formula  symmetry  case  method  remark  result
C₆H₂F₄O₂  P2₁/c  pressurized to 1 GPa  r2SCAN+D3(BJ)  doubtful  m_h* (harmonic average over directions) 7.045 m_e
Li₂HgSnS₂Te₂  C2  -  OFR2  doubtful  m_h* (harmonic average over directions) 0.375 m_e
Ge2N2O  Imm2  -1% biaxial strain in the (100) plane  DFT-PBEsol  -  m_h* (harmonic average over directions) 1.376 m_e; E(ε) − E(0) 1.679 meV/atom; mean biaxial stress (tension positive) -1.680 GPa
Mg2Al2Se5  P-3m1  -  DFT-r2SCAN  -  m_h* (harmonic average over directions) 0.697 m_e
Sr₅CaO₆ (strontium calcium oxide)  C2/m  -  DFT-PBEsol  -  m_h* (harmonic average over directions) 0.808 m_e
Cd₂PbSe₂Te  P3m1  cell parameters taken from Cd₂HgSe₂Te  DFT (LDA)  -  m_h* (harmonic average over directions) 0.399 m_e
C₁₃H₁₀N₄Te₅  C2  biaxially strained by -1.5% in the (010) plane  r2SCAN+D3(BJ)  -  m_h* (harmonic average over directions) 1.280 m_e
Li10Zn4O9  P42/nmc  +0.5% biaxial strain in the (001) plane  DFT-PBEsol  -  m_h* (harmonic average over directions) 1.781 m_e; E(ε) − E(0) 0.274 meV/atom; mean biaxial stress (tension positive) 0.931 GPa
NaInHfF₆ (sodium indium hafnium fluoride)  P312  biaxially strained by +1% in the (101̄0) plane  AK13  -  m_h* (harmonic average over directions) 2.329 m_e
Mg₂HfGeO₆  R3  +3.6% [0001] uniaxial strain  DFT-PBEsol  -  m_h* (harmonic average over directions) 1.496 m_e; E(ε) − E(0) 8.282 meV/atom; σ_uniaxial (tensile > 0) 7.364 GPa
Pb3MgS4  P4/mmm  +3% biaxial strain in the (001) plane  DFT-PBEsol  doubtful: the gap is so narrow that the bands may be inverted  m_h* (harmonic average over directions) 0.112 m_e
Pb₃Mg₃S₂Se₄  Cm  -  DFT-PBEsol  -  m_h* (harmonic average over directions) 0.536 m_e